Crystal  System  Functional  Bader effective charge of an individual O atom at a distance of 2.9 Å from the defect center [e]  Bader effective charge of an individual O atom at a distance of 3.0 Å from the defect center [e]  Mean Bader charge on 2 O atoms at 3.1 Å from the defect centre [e]  Mean Bader charge on 2 Zr atoms at 3.3 Å from the defect centre [e]  Bader effective charge of an individual O atom at a distance of 3.5 Å from the defect center [e]  net Bader charge of one oxygen atom located 3.6 Å from the center of the defect, for the lower-valued of 2 kinds of site there [e]
monoclinic ZrO₂  complex of Hf incorporated on the Zr sublattice and H at an interstitial site, q = +1  r²SCAN  -1.35  -1.36  -1.32  2.67  -1.36  -1.36